potassium hafnium tantalum oxide (K2HfTaO6) in P4/mmm
functional: r2SCAN
volume: 13.5 Å³ per atom